Q: What does PBEsol on r2SCAN geometries give for indium incorporated on the carbon sublattice in TaC (Fm-3m) (element-rich limits at μi = μi(pure element) or where a vacancy formation energy reaches zero, other compounds neglected) (remark: not checked against measurements)?
A: The solution energy of In under Ta-rich conditions, relative to bulk In is 7.71 eV and the solution energy of In under C-rich conditions, relative to bulk In is 8.14 eV.